formula  symmetry  system  theory  remark  result
gaseous Zr(NEtMe)  -  name: (ethylmethylamido)zirconium  binary-encounter-Bethe (BEB) theory on Hartree-Fock orbitals with an ωB97M-V threshold  not checked against measurements; Hartree-Fock's electronic state may differ from DFT's; a ground state's spin is unsure  electron-impact TICS at 50 eV 16.0 Å²; electron-impact TICS at 70 eV 16.3 Å²; electron-impact TICS at 100 eV 15.5 Å²; electron-impact TICS at 200 eV 11.9 Å²; electron-impact TICS at 500 eV 6.90 Å²; electron-impact TICS at 1000 eV 4.16 Å²
the 180° domain wall on (31-40) in wurtzite ZnSe  -  an IDB* with a kink every 3½ cells, whose step moves those kinks, at +3% biaxial strain across the polar axis  LDA on r2SCAN+rVV10 geometries  not checked against measurements  domain wall formation energy (DWE) 131.7 mJ/m²; domain-wall migration barrier per unit area 56.1 mJ/m²
pristine (0001) facet of hexagonal-phase La₂O₃  -  C atom (in C2H6N; bonded to 3 H and N) of the adsorbed product of the step SiMe3(NMe2) → SiMe3* + NMe2*, adsorbed at a surface density of 0.83 × 10¹⁴ per cm²  r2SCAN ΔSCF on r2SCAN+rVV10 geometries  its lab check passed, but had no case like this; the product may have lower forms; a little less sure, as it converged slowly  C 1s BE (vs. E_vac of the adsorbate-free surface, one-point calibration to experiment) 289.71 eV
Ge–H bond scission by HF(aq) in the Ge(SiH₃)₂F–H cluster model of SiGe  -  extra explicit waters: 3, etchant: 1 M, mechanism: associative  LC-ωPBE-D3(BJ)/SMD//B3LYP-D4  this method missed its lab check; ωB97M-V's barriers for Ge and SiGe are far above those from measured etch rates  Gibbs free energy of activation ΔG‡ at 25 °C for the greatest climb from the reactants or any previously reached minimum 127.3 kJ mol⁻¹; log10 of the reaction rate per bond in 1/s from the Eyring equation at 25 °C with 1 M etchant -9.5
amorphous mixed oxide of indium, gallium and zinc in the atomic proportions 1:3:2  -  Zn atom (bonded to 4 O; to 5 O without the defect; 2.67 Å from the defect) at an O vacancy holding two H (charge 0; as two H on metals; the missing O was bonded to 2 In, 1 Ga and 1 Zn; nearest metals In at 1.6 Å, Ga at 1.8 Å, Zn at 2.7 Å, In at 3.3 Å and Ga at 3.8 Å)  LAK on r2SCAN geometries  such values missed their lab check; a learned potential made the glass; the structure isn't a minimum in HSE06; includes a lasting rearrangement of the glass  electric quadrupole interaction constant C_Q(⁶⁷Zn) 29.7 MHz
SiO₂ on (111) silicon (model 2)  -  Si dangling bond (backed by three Si, a centre of the Pb family) near the interface, 1.1 angstroms inside the silicon from interface 2  TASK  one site in one model; shallow levels aren't counted  q(EF = E_VBM), Si 0.00 e; q at EF = E_CBM of Si -1 e
polar orthorhombic (Pca21) Hf₀.₅Zr₀.₅O₂ with Ce on 6.25% of the cation sites  -  ε = -3% (biaxial), (001) film, Hf₁₅Zr₁₅Ce₂O₆₄ SQS supercell, uniform P reversal along the tetragonal-mediated path  PBEsol  not checked against measurements  barrier height for polarization switching 46.1 meV per formula unit; ΔE(reversed − initial), same dopant site occupancy 2.6 meV per formula unit; Ps = ΔP/2 along the c axis 60.3 μC/cm2
wurtzite-type AlN  -  (0001) film, 0% epitaxial strain  LDA  not checked against measurements  √(C33^D/ρ) 10.99 km/s
Cu(111) (clean surface)  -  surface Cu atom (bonded to 9 Cu, and to Ge of the adsorbate; level with the adsorbate-free surface's top heavy atom; one of 3 alike) beside reacted GeCl2 (split into Ge (on Cu) and 2 × Cl (on Cu)), adsorbed at a surface density of 1.14 × 10¹⁴ per cm²  r2SCAN ΔSCF on r2SCAN+rVV10 geometries  its lab check passed, but had no case like this; other products may be lower  Fermi-referenced Cu 2p3/2 XPS binding energy calibrated to a single measured peak 932.94 eV; Cu 2p3/2 binding energy shift relative to the substrate peak 0.14 eV; initial-state Cu 2p3/2 chemical shift referenced to the substrate signal 0.24 eV; final-state relaxation term in BE(Cu 2p3/2) − BE(substrate Cu 2p3/2) -0.10 eV
gaseous AuBr2  -  name: gold dibromide  binary-encounter-Bethe (BEB) theory on Hartree-Fock orbitals with an ωB97M-V threshold  not checked against measurements; Hartree-Fock's electronic state may differ from DFT's  electron-impact ionisation rate coefficient for Maxwellian electrons at kT = 2 eV 2.9e-16 m³/s; electron-impact ionisation rate coefficient for Maxwellian electrons at kT = 3 eV 2.6e-15 m³/s; electron-impact ionisation rate coefficient for Maxwellian electrons at kT = 5 eV 1.7e-14 m³/s; electron-impact ionisation rate coefficient for Maxwellian electrons at kT = 10 eV 9e-14 m³/s
trimethylaluminum (TMA) adsorbed on clean InP(110)  -  adsorbed as the whole molecule, 0.68 per square nanometre  r2SCAN+rVV10  -  total Bader charge summed over the adsorbate atoms, net of nuclear charge 0.09 e; E_vac(after adsorption) − E_vac(before adsorption) 0.01 eV
amorphous HfO₂ with 6.7 OH per 100 Å² of surface  -  HfCl4 adsorbed on a full inhibitor layer of ethanethiol (bound by EtSH + OH* → C2H5S* + H2O; 3.3 per nm²), 1.19 nm² surface unit cell  transition-state theory on r2SCAN+rVV10  not checked against measurements; one patch of a glass that a learned potential made; with estimated vibrations  activation energy for molecular desorption from the Arrhenius equation at 250 °C 1.41 eV; log10(A_des / s⁻¹) for molecular desorption at 250 °C 18.2; log10 of the rate constant for non-dissociative desorption in s⁻¹ at 150 °C 1.4; log10 of the rate constant for non-dissociative desorption in s⁻¹ at 250 °C 4.6; log10 of the rate constant for non-dissociative desorption in s⁻¹ at 350 °C 6.8
Co  Fm-3m  interstitial B, ferromagnetic, under 1 bar each of B2H6 and H2, if no compound forms  PBEsol on rescaled RPBE geometries  the same calculation in RPBE missed its lab check on heats of solution; beyond the dilute limit, so only a formal value  log10 of the boron solubility (atoms per host atom) at 100 °C 4.3; log10 of the boron solubility (atoms per host atom) at 400 °C 4.6; log10 of the boron solubility (atoms per host atom) at 800 °C 4.9
gas-phase abstraction reaction of Cl atoms with SiH₂Cl₂ to give SiHCl₂ and HCl  -  -  collision theory for hard spheres 5 Å across  not checked against measurements; no saddle was found, and the real rate may be far lower; a second search found a slower path, over a saddle  common logarithm of an upper bound on the second-order rate coefficient in cm³ molecule⁻¹ s⁻¹ at 100 °C in the infinite-pressure limit -9.4; common logarithm of an upper bound on the second-order rate coefficient in cm³ molecule⁻¹ s⁻¹ at 200 °C in the infinite-pressure limit -9.3; common logarithm of an upper bound on the second-order rate coefficient in cm³ molecule⁻¹ s⁻¹ at 300 °C in the infinite-pressure limit -9.3; common logarithm of an upper bound on the second-order rate coefficient in cm³ molecule⁻¹ s⁻¹ at 400 °C in the infinite-pressure limit -9.2
addition reaction WO₂Cl₂ + SiH₄ → W(SiH₃O)(OH)Cl₂ in the gas phase  -  -  PBE0-D3(BJ)//ωB97X-D3(BJ)  not checked against measurements; strong spin-orbit coupling is left out  enthalpy change of the reaction at 298 K 14.2 kJ mol⁻¹
Li2La2Ge3  Cmcm  r2SCAN structure, axes a < c < b  r2SCAN + SOC + Boltzmann transport with a constant relaxation time  the same calculation in r2SCAN missed its lab check on Hall coefficients for a constant mean free path; a component's sign depends on the scattering that is assumed; so anisotropic that a polycrystal's value can lie far from the mean  ordinary RH at 295 K (H ∥ a, low-field limit, negative if electron-like) 2.43 ×10⁻¹⁰ m³/C; ordinary Hall coefficient R0 at 295 K in a weak field parallel to b (negative for electron-like carriers) 30.3 ×10⁻¹⁰ m³/C; low-field ordinary Hall coefficient RH at 295 K for B ∥ c 60.1 ×10⁻¹⁰ m³/C; low-field ordinary Hall constant at 295 K, averaged over field directions (positive if hole-like) 30.9 ×10⁻¹⁰ m³/C
water-induced rupture of the Ge–Ge bond in the model SiGe cluster Ge(GeH₃)(SiH₃)(OH)-GeH₃ in aqueous medium  -  3 additional explicit water molecules, pure water, direct pathway without an adduct, not the lowest path found  LC-ωPBE-D3(BJ)/SMD//B3LYP-D4  this method missed its lab check; rough, as a constrained structure stands in for a saddle; ωB97M-V's barriers for Ge and SiGe are far above those from measured etch rates  Gibbs free energy of activation ΔG‡ at 25 °C for the greatest climb from the reactants or any previously reached minimum 163.0 kJ mol⁻¹
bare Ru(0001)  -  RuO4 adsorbed on a full inhibitor layer of iodoethane (bound by EtI → C2H4* + I* + ½ H2; 2.5 per nm²), less one molecule per cell,, 1.57 nm² cell  rev-vdW-DF2//r2SCAN+rVV10  not checked against measurements  molecular adsorption energy, E(surface + molecule) − E(surface) − E(molecule) -4.07 eV
α-quartz SiO2  P3221  Al on Si's site next to interstitial H, charge 0, C1 symmetry, local vibrational mode: the only one, mainly a stretch of O-H  r²SCAN  -  proportion of the vibrational mode's kinetic energy localised on the hydrogen of the defect 0.94; mode kinetic energy fraction on O at 0.98 Å from the defect's H 0.06; inclination to the c axis of the motion of the hydrogen atom in the defect 82 deg
lone vanadium atom on a free-standing one-layer 1H-MoS₂ membrane with one missing S atom in the top face  -  -  RPBE on r2SCAN+rVV10 geometries  the same calculation in r2SCAN+rVV10 missed its lab check  binding energy at the global-minimum site with respect to the free atom, positive if bound 3.63 eV; transition-state energy for penetration relative to the free atom -0.23 eV; energy at the most stable site relative to an adatom on the pristine sheet -1.61 eV; energy of the penetration transition state referenced to the adatom on the pristine sheet 1.79 eV
Heusler YAg₂In  -  r²SCAN geometry  r2SCAN + SOC  -  areal ballistic conductance for transport normal to the (001) plane 0.438 ×10¹⁵ S/m²; areal ballistic conductance for transport normal to the (110) plane 0.438 ×10¹⁵ S/m²; areal ballistic conductance for transport normal to the (111) plane 0.468 ×10¹⁵ S/m²
amorphous mixed oxide of indium, gallium and zinc in the atomic proportions 10:1:1  -  O atom (bonded to 3 In and 1 Zn; 3.42 Å from the defect) at an O vacancy (charge 0; the missing O was bonded to 3 In; nearest metals In at 1.5 Å, In at 1.9 Å, In at 2.6 Å, In at 3.0 Å and In at 3.5 Å)  r²SCAN  not checked against measurements; a learned potential made the glass; with the core hole its sign may differ  initial-state O 1s core-level shift (CLS) from the mean O binding energy in the defect-free film 0.29 eV; initial-state O 1s core-level binding energy shift relative to the same atom in the defect-free structure -0.26 eV
the reaction CO* → C* + O* on Pt(111)  -  -  rev-vdW-DF2  this method missed its lab check  intrinsic activation energy of the surface step, from the adsorbed reactant 3.55 eV; ETS relative to the gas-phase reactant 1.63 eV
non-crystalline InGaZnO₄ formed by cooling at 270 kelvin per picosecond  -  O atom (neighbours Zn at 2.00 Å (which has 4 O), Ga at 2.01 Å (5 O), In at 2.06 Å (6 O), In at 2.26 Å (5 O)), defect-free melt-quenched model 3, after rearrangement to a lower-energy configuration, 1 eV broadening, energies calibrated against the measured peak of ZnO  LAK with a full core hole on r2SCAN geometries  not checked against measurements; a learned potential made the glass  O K-edge absorption cross section at the 1st of 3 peaks 0.81 Mb; O K-edge XANES peak height (absolute cross section, 2nd of 3 peaks) 0.97 Mb; peak absorption cross section σ_peak at the oxygen K edge (3rd peak out of 3) 0.37 Mb
CoAl  Pm-3m  free-standing 3.99 nm thick (110) film, 20 atomic layers, 300 K, current along [001]  r2SCAN on rescaled PBEsol geometries  not checked against measurements  Sharvin conductance per unit width 23.2 G₀/nm; ballistic conductance per unit cross-sectional area 0.450 ×10¹⁵ S/m²; bulk-normalized ballistic conductance per area 1.08; CRTA conductivity divided by the bulk value at identical τ 0.854
gas-phase dissociative ionization e⁻ + InMe2(SH) → InMe2⁺ + SH + 2 e⁻  -  -  B2GP-PLYP-D3(BJ)//ωB97X-D3(BJ)  not checked against measurements  thermodynamic threshold (T = 0 K) 9.18 eV
CsCl-type IrAl  -  -  PBEsol  not checked against measurements  total Fermi surface area, summed over both spins 13.4 Å⁻²; vF (Fermi-surface average) 9.03 ×10⁵ m/s; density of states at the Fermi level 0.194 states/(eV atom)
gas-phase fragmentation of the loose ion–neutral complex AlCl₂(OH₂)⁻ to Cl⁻ + AlCl(OH₂)  -  -  ωB97M-V//ωB97X-D3(BJ)  not checked against measurements  dissociation energy D_0 1.81 eV
cubic ZnS  -  Sn replacing Zn, total magnetic moment 0 μB for q = +2 and 1 μB for q = +1  DD-r2SCAN  from an extrapolated curve; such barriers missed their lab check, and real ones can be far lower  height of the crossing point above the initial-state minimum in the configuration coordinate diagram, electron capture at q = +2 0.67 eV
amorphous InZnO_x (In/Zn = 1/1)  -  In atom (bonded to 5 O; 2.61 Å from the defect) at interstitial H (charge -1; as H on metal; nearest metals Zn at 1.6 Å, Zn at 1.8 Å, In at 2.6 Å, In at 2.8 Å and Zn at 3.2 Å)  r²SCAN  not checked against measurements; a learned potential made the glass; usually not the lowest form at this charge; includes a lasting rearrangement of the glass; without the cell's charged background, about 0.2 eV higher per unit of positive charge; with the core hole its sign may differ  initial-state In 1s core-level shift (CLS) from the mean In binding energy in the defect-free film 0.21 eV; initial-state In 1s core-level binding energy shift relative to the same atom in the defect-free structure 0.19 eV
gaseous MoH  -  name: molybdenum monohydride  ωB97M-V//ωB97X-D3(BJ)  a ground state's spin is unsure  E(anion, optimized) − E(anion, neutral geometry) -0.01 eV
SiOCN (amorphous, 11 at% H, model formula Si₄₀O₄₀N₁₈C₁₀H₁₄)  -  reaction Si-C + H2O → Si-OH + H-C of one molecule with one Si-C bond, at one 1.86 Å bond picked as typical, with the attacked Si bonded to 2 O, 1 N and 1 C, and the leaving C to 2 H and 2 Si at angles of 109°, 110° and 112° to the bond, at the transition state  r2SCAN+rVV10  the glass is a bond-switching model  q_Bader(attacked Si) 3.16 e; atoms-in-molecules (AIM) net charge of the leaving carbon -1.31 e; Bader effective charge of the O atom originating from the molecule -1.39 e; Bader charge q(H) of the transferred atom 0.47 e